Calculations on the (100) surface of PtNi2 in Immm (4.0 Å film) with MEAM (force field) yield a surface energy per unit area of 2.03 J m⁻².

Calculations on CdCl2 in R-3m with SCAN yield a m_e* of 0.38 m_0.

Calculations on the (100) surface of AuCuAl2 in P21/m (12.4 Å film) with RPBE (remark: doubtful: the k-mesh, or the interpolation on it, may be too coarse) yield an electronic DOS in a window of about ±0.2 eV centered on the Fermi energy of 0.249 states/eV per atom.

With r2SCAN, we obtain for Al₂Ga₄P₃N₃ in C222 a formation energy of -0.59 eV/atom.